Simulation summary

Q: What does HSE06, with r²SCAN's spin-orbit correction give for quartz-type BAsO4 (P3121)?
A: The calculated photodiode Eg is 6.57 eV.

Task: estimate the HSE06, with r²SCAN's spin-orbit correction and a shift set by hand result for SnIrSe (P21/c) (wavelength: 850, thickness: 800, diameter: 10, bias: 2.8, gap: HSE06, bands: hse06, shift: 0.19) (remark: with an input set by hand).
Answer: calculated photodiode Eg 1.10 eV

Task: estimate the HSE06, with r²SCAN's spin-orbit correction result for monoclinic K₁₄In₄O₁₃ (P2₁/c).
Answer: calculated photodiode Eg 3.35 eV

Q: What does HSE06, with r²SCAN's spin-orbit correction give for tetragonal SrCu₂O₂ (I4₁/amd)?
A: The calculated photodiode Eg is 3.19 eV.